Within r2SCAN with a full core hole, the mean spectrum of 56 random O atoms in amorphous 4:1:1 indium-gallium-zinc oxide (non-defective, convolved with a 1 eV broadening function, energies calibrated using the peak observed for ZnO) (remark: such values missed their lab check; a learned potential made the glass) is found to have an E_onset (O K-edge, σ = 0.25 Mb) of 531.71 eV, a spectral centroid E_c of the oxygen K-edge absorption in the range 528 to 548 eV of 538.33 eV, an O K-edge XAS peak position (1st of 2 peaks) of 533.8 eV and an absorption peak position E_peak at the O K edge (peak 2 of 2) of 537.6 eV.
Within r2SCAN with half a core hole, the O atom (of those within 4 Å) whose 1s level changes most at an O vacancy (charge 0) in a-InGaZnO4 at a low density of 5.24 g/cm³ (remark: such values missed their lab check; a learned potential made the glass; some sites aren't minima in HSE06; some sites include a lasting rearrangement of the glass) is found to have a photon energy at which the O K-edge cross-section first reaches 0.25 Mb, averaged over the 5 sites bonded to 1 In and 2 Ga (1 eV broadening, calibrated to the measured ZnO peak) of 531.83 eV, a mean O K-edge NEXAFS onset of the 8 sites having 1 In, 1 Ga and 1 Zn as bonded neighbours (threshold of 0.25 Mb, spectra broadened by 1 eV and calibrated to the experimental peak of ZnO) of 531.44 eV, a spectral center of mass of the oxygen K-edge XAS within 528–548 eV, after 1 eV broadening and alignment to the measured ZnO peak, mean over 33 sites of 538.82 eV, a centre of gravity of the oxygen K-edge X-ray absorption from 528 to 548 eV, with 1 eV broadening and the energy scale set by the measured ZnO peak, smallest of 33 site values of 538.25 eV, an O K-edge absorption centroid (528–548 eV, 1 eV broadening, calibrated to the measured ZnO peak, maximum over 33 sites) of 539.19 eV and a 1σ(E_centroid) for O K-edge XAS over 33 sites of 0.29 eV.
An O atom (neighbours Ga at 1.84 Å (which has 4 O), Ga at 1.91 Å (4 O), Ga at 2.01 Å (3 O); 2.95 Å from the defect) at an O vacancy (charge 0; the missing O was bonded to 3 Ga; nearest metals Ga at 1.4 Å, Ga at 1.5 Å, Ga at 2.3 Å, Ga at 3.3 Å and Ga at 3.3 Å) in am-Ga2O3 (1 eV smearing, energy calibration from the experimental ZnO peak position) was studied in LAK with a full core hole on r2SCAN geometries (remark: such values missed their lab check; a learned potential made the glass), where its E_onset (O K-edge, σ = 0.25 Mb) equals 532.37 eV, its spectral centroid E_c of the oxygen K-edge absorption in the range 528 to 548 eV equals 538.37 eV, its O K-edge XAS peak position (1st of 3 peaks) equals 535.6 eV, its absorption peak position E_peak at the O K edge (peak 2 of 3) equals 538.6 eV and its O K-edge absorption peak energy (3rd of 3 peaks) equals 540.5 eV.
An O atom (of a hydroxyl; neighbours In at 2.22 Å (which has 6 O), In at 2.24 Å (7 O), In at 2.35 Å (6 O); H at 0.984 Å; 0.98 Å from the defect) at interstitial H (charge +1; as a hydroxyl; nearest metals Ga at 2.4 Å, In at 2.6 Å, In at 2.7 Å, In at 2.9 Å and Ga at 3.1 Å) in amorphous In-Ga mixed oxide with a molar In-to-Ga ratio of 1:2 (1 eV smearing, energy calibration from the experimental ZnO peak position) was studied in r2SCAN with half a core hole (remark: such values missed their lab check; a learned potential made the glass), where its E_onset (O K-edge, σ = 0.25 Mb) equals 533.12 eV, its spectral centroid E_c of the oxygen K-edge absorption in the range 528 to 548 eV equals 540.10 eV, its O K-edge XAS peak position (1st of 3 peaks) equals 534.5 eV, its absorption peak position E_peak at the O K edge (peak 2 of 3) equals 539.5 eV and its O K-edge absorption peak energy (3rd of 3 peaks) equals 545.2 eV.